[optB88-vdW] ordered Hf0.5Zr0.5S2 [C2/m, monoclinic], 2D sheet, 1 layer: EA = 5.47 eV